Calculated properties

formula, space group, system, theory, remark, result
Nb3AlC2, P63/mmc, -, r²SCAN, -, density of states within about 0.4 eV of the Fermi energy 0.282 states/eV per atom
TaNbN2, P-6, -0.5% biaxial strain in the (0001) plane, LAK, doubtful, density of states within about 0.4 eV of the Fermi energy 0.106 states/eV per atom
NaPb5, P-421m, -, WC, -, density of states within about 0.4 eV of the Fermi energy 0.411 states/eV per atom
Pb9Si7, Cm, on the lattice of Sn9Si7, AM05, -, density of states within about 0.4 eV of the Fermi energy 0.469 states/eV per atom
Ti3Al3C5, P6_3/mmc, on the lattice of Hf3Al3C5, GGA-PBEsol, -, density of states within about 0.4 eV of the Fermi energy 0.154 states/eV per atom
WSnS4, Imma, -0.5% uniaxial strain along [010], GGA-PBEsol, -, "density of states within about 0.4 eV of the Fermi energy 0.388 states/eV per atom; energy relative to the unstrained structure 0.039 meV per atom; uniaxial stress (+ tensile, − compressive) -0.171 GPa"
BaTiIr6Si4, P6/mmm, -, r²SCAN, doubtful, density of states within about 0.4 eV of the Fermi energy 0.554 states/eV per atom
CrMnPt2Cd2, Pm, -, r²SCAN, -, density of states within about 0.4 eV of the Fermi energy 0.443 states/eV per atom; highest spin moment of any atom 4.221 μ_B